DFT results

crystal  symmetry  functional  result
monoclinic V2Ru  C2/m  r2SCAN  shortest V–Ru distance 2.53 Å; first-neighbor distance r(V–V) 2.55 Å
Dy(IO3)3  P21/c  r2SCAN  shortest I–O distance 1.79 Å; shortest Dy–O distance 2.24 Å
triclinic Cs2Cr2O7  P-1  r2SCAN  shortest Cr–O distance 1.60 Å; shortest Cs–O distance 3.01 Å
tetragonal Ba2MgAu7  P-4m2  r2SCAN  first-neighbor distance r(Au–Au) 2.72 Å; shortest Mg–Au distance 2.79 Å; shortest Ba–Au distance 3.36 Å
Ti4Ru3Zn  Pmmm  r2SCAN  shortest Ti–Ru distance 2.64 Å; shortest Ti–Zn distance 2.67 Å
tetragonal Ba2PtO4  I4/mmm  r2SCAN  shortest Pt–O distance 2.04 Å; shortest Ba–O distance 2.65 Å
trigonal Y2NiPt3Ga2  P3m1  r2SCAN  shortest Ni–Ga distance 2.55 Å; shortest Pt–Ga distance 2.57 Å; shortest Y–Pt distance 2.87 Å; shortest Y–Ni distance 2.88 Å
monoclinic K2FeNp3O12  C2/m  r2SCAN  shortest Np–O distance 1.91 Å; shortest Fe–O distance 1.97 Å; shortest K–O distance 3.00 Å
monoclinic BaPd3Si2  C2/m  r2SCAN  shortest Pd–Si distance 2.35 Å; shortest Ba–Si distance 3.36 Å
trigonal LiAgPbCl6  P-31c  r2SCAN+rVV10  shortest Li–Cl distance 2.54 Å; shortest Pb–Cl distance 2.57 Å; shortest Ag–Cl distance 2.69 Å
hexagonal Na2TaVSe4  P-6m2  r2SCAN  shortest V–Se distance 2.58 Å; shortest Ta–Se distance 2.63 Å; shortest Na–Se distance 2.92 Å
triclinic C8H6Br4  P-1  r2SCAN+rVV10  shortest C–H distance 1.08 Å; first-neighbor distance r(C–C) 1.38 Å; shortest C–Br distance 1.97 Å
WFe14Ge  Cmmm  r2SCAN  first-neighbor distance r(Fe–Fe) 2.45 Å; shortest Fe–Ge distance 2.50 Å; shortest W–Fe distance 2.50 Å
trigonal NaBaIrF6  P312  r2SCAN  shortest Ir–F distance 2.02 Å; shortest Na–F distance 2.27 Å; shortest Ba–F distance 2.60 Å
Sr3Mg2Au4Ga2  P-3m1  r2SCAN  shortest Au–Ga distance 2.61 Å; shortest Mg–Au distance 2.73 Å; shortest Sr–Au distance 3.25 Å
trigonal LaCeSiCl2  P3m1  r2SCAN+rVV10  shortest Ce–Cl distance 2.91 Å; shortest La–Cl distance 2.95 Å; shortest Ce–Si distance 3.04 Å
Sr2SnGe2  Cmmm  r2SCAN  first-neighbor distance r(Ge–Ge) 2.51 Å; shortest Sn–Ge distance 3.00 Å; shortest Sr–Ge distance 3.27 Å
Tl(H2S)(SH)  P-1  r2SCAN+rVV10  shortest H–S distance 1.35 Å; shortest Tl–S distance 2.95 Å
tetragonal Ni6GeTe2  I4mm  r2SCAN  shortest Ni–Ge distance 2.46 Å; first-neighbor distance r(Ni–Ni) 2.47 Å; shortest Ni–Te distance 2.48 Å
tetragonal Hf3MnNi12  P4/mmm  r2SCAN  shortest Mn–Ni distance 2.51 Å; first-neighbor distance r(Ni–Ni) 2.51 Å; shortest Hf–Ni distance 2.59 Å
orthorhombic TiCuZnGa  Pmmm  r2SCAN  shortest Cu–Zn distance 2.68 Å; shortest Ti–Ga distance 2.68 Å
Nb6Co7 mu phase  -  r2SCAN  first-neighbor distance r(Co–Co) 2.41 Å; first-neighbor distance r(Nb–Nb) 2.59 Å; shortest Nb–Co distance 2.68 Å
C12H12Br6N6Re  P-1  r2SCAN+rVV10  shortest N–H distance 1.02 Å; shortest C–H distance 1.08 Å; first-neighbor distance r(N–N) 1.31 Å; shortest C–N distance 1.36 Å; shortest H–Br distance 2.48 Å; shortest Re–Br distance 2.51 Å
orthorhombic LaY2In2  Cmcm  r2SCAN  shortest Y–In distance 3.18 Å; shortest La–In distance 3.35 Å
rhombohedral PrNdN2  R-3m  r2SCAN  shortest Nd–N distance 2.58 Å; shortest Pr–N distance 2.60 Å
monoclinic BaAuSbTe3  P21/m  r2SCAN+rVV10  first-neighbor distance r(Au–Au) 2.88 Å; shortest Au–Te distance 2.88 Å; shortest Sb–Te distance 3.00 Å; shortest Ba–Te distance 3.47 Å
C14H18CuN4O14  P-1  r2SCAN+rVV10  shortest N–Cu distance 1.98 Å
orthorhombic Zn2In3Ga9  Immm  r2SCAN  first-neighbor distance r(Ga–Ga) 2.58 Å; shortest Zn–Ga distance 2.68 Å; shortest In–Ga distance 3.07 Å
Rb2PuI2Br4  C2/m  r2SCAN+U  shortest Pu–Br distance 2.76 Å; shortest Pu–I distance 3.01 Å; shortest Rb–Br distance 3.57 Å
rhombohedral Pb3EuI8  R-3m  r2SCAN+rVV10  shortest Eu–I distance 3.23 Å; shortest Pb–I distance 3.24 Å
orthorhombic CeNp3O8  Cmmm  r2SCAN  shortest Np–O distance 2.34 Å; shortest Ce–O distance 2.36 Å
triclinic C6H12O12·2H2O  P-1  r2SCAN+rVV10  shortest H–O distance 0.97 Å; shortest C–O distance 1.39 Å